DFT results

* α-cristobalite SiO2(101) surface with a single-silanol density of 4.9 nm⁻², reaction Y-O-H* + Hf(NMe2)4 → Y-O-Hf(NMe2)3* + HNMe2 (next cycle's ligand exchange; following O-H* + YCp3 → O-Y(C5H5)2* + CpH and then O-Y(C5H5)2* + H2O → O-Y(C5H5)(OH)* + CpH and then O-Y(C5H5)(OH)* + H2O → O-Y(OH)2* + CpH; the grafted Y is bonded to three O and one OH of the surface), surface supercell of 1.63 nm²: ωB97M-V//r2SCAN+rVV10 (remark: r2SCAN+rVV10 missed its lab check on barriers; a barrierless path may exist; a lower path may exist; a surface group had already gained or lost an atom, unlike in the equation; includes a rearrangement after desorption; the reference surface relaxed to a lower form; the starting fragment isn't quite the equation's) Ea,overall incl. desorption (largest energy increase from any state to a later one) 0.35 eV